Calculated properties

Q: What does r²SCANh give for Ir6GaY17O36 in P1, No. 1?
A: The net magnetization is 0.00 μB per atom.

Q: What does r2SCAN give for BiOS in Cmce, No. 64?
A: The calculated E_gap is 0.58 eV.

Q: What does r2SCAN give for a (111)-oriented surface of AlFe3Mn4 in Cm, No. 8?
A: The surface energy is 2.09 J m⁻².

Q: What does PBEsol give for Ga3Ni4Ge in R3, No. 146?
A: The average energy of a set of vacancies is 0.90 eV.

Q: What does r²SCAN+rVV10 give for a (11-1)-oriented surface of ZnXe7I8F56 in C2/m, No. 12?
A: The surface energy is 0.18 J m⁻².

Q: What does r2SCAN give for a (10-10)-oriented surface of Sc2CSb in P63/mmc, No. 194?
A: The surface energy is 1.09 J m⁻².

Q: What does r2SCAN give for Dy4As3S in I4/mmm, No. 139?
A: The E_form is -1.98 eV atom⁻¹.

Task: estimate the r²SCAN+DMFT on the frontier bands at 1200 K result for BaMo(PO4)2 in C2/m (bands: r2scan, kelvin: 1200).
Answer: instantaneous local magnetic moment along one axis from DMFT on the frontier bands 1.97 Bohr magnetons

Q: What does r2SCAN give for CuPdY in Pmma, No. 51?
A: The density ρ is 7.44 g/cc, the energy relative to competing phases is 89 meV/atom, the E_coh is 4.59 eV atom⁻¹ and the total density of states (TDOS) at EF is 0.52 per eV per atom.

Task: estimate the r2SCAN result for Zn2CaP2 in P-3m1, No. 164.
Answer: density ρ 4.07 g/cc, energy relative to competing phases -104 meV/atom and E_coh 3.21 eV atom⁻¹

Task: estimate the r2SCAN result for La3SbO7 in Cmcm.
Answer: bulk modulus 129 GPa

Task: estimate the r²SCAN0 result for CrSr16Si7O32 in P1, No. 1.
Answer: calculated E_gap 5.39 eV

Q: What does r2SCAN give for InTi15 in P-6m2, No. 187 (no spin)?
A: The calculated E_gap is 0.00 eV.

Task: estimate the HSEsol result for Tl24Hg7SnBr40 in I-4m2.
Answer: mean atomic volume 31.9 Å³/atom

Task: estimate the PBEsol result for VZrSi in P4/nmm, No. 129.
Answer: net magnetization 0.00 μB per atom

Q: What does r²SCAN+rVV10 give for SbTe2Se6 in P-1, No. 2?
A: The E_form is -0.02 eV atom⁻¹.

Task: estimate the r2SCAN result for Sr4NiRe2O12 in R-3m.
Answer: E_form -2.46 eV atom⁻¹

Task: estimate the r2SCAN result for ZnSr2S3 in Pnma, No. 62.
Answer: shear modulus μ 32 GPa and E 79 GPa

Q: What does r²SCAN+U give for CoHo3O6 in Cmc21, No. 36 (remark: 4f moments left out)?
A: The net magnetization is 0.40 μB per atom.

Task: estimate the RPBE result for the (001) surface of Gd2Ni2Al in Immm.
Answer: energy of hydrogen adsorption with the revised Perdew–Burke–Ernzerhof (RPBE) functional -0.35 eV, RPBE adsorption energy of CO -1.177 eV and DFT-RPBE adsorption energy of atomic hydrogen minus that of CO 0.83 eV

Task: estimate the r²SCAN+U result for Ni7ZnBa8F32 in P1, No. 1.
Answer: shear modulus μ 30 GPa and E 78 GPa

Task: estimate the r²SCAN+rVV10 result for BeHg3S4 in I-42m, No. 121.
Answer: bulk modulus 70 GPa

Task: estimate the HSE06 result for NaGdCl4 in P-1.
Answer: calculated E_gap 5.66 eV

Task: estimate the DD-RSH-CAM, as a correction to r²SCAN+rVV10 result for a (010)-oriented surface of sanmartinite (WZnO4).
Answer: ionization energy (IE) calculated with the DD-RSH-CAM hybrid functional 8.82 eV and electron affinity χ calculated with DD-RSH-CAM 3.24 eV